First-principles data

KNa3H4S4 (P1)
functional: DFT-PBEsol
mean distance from Na to its 8 nearest neighbours: 3.005 Å